Computed values

| crystal | symmetry | method | absorptive part of the interband relative permittivity at 0.5 eV | absorptive part of the interband relative permittivity at 0.75 eV | absorptive part of the interband relative permittivity at 1 eV | absorptive part of the interband relative permittivity at 1.25 eV | absorptive part of the interband relative permittivity at 1.5 eV | absorptive part of the interband relative permittivity at 2 eV |
|---|---|---|---|---|---|---|---|---|
| AuTi<sub>4</sub>S<sub>8</sub> | F-43m | r2SCAN | 4.9 | 9.1 | 10 | 12 | 12 | 9.6 |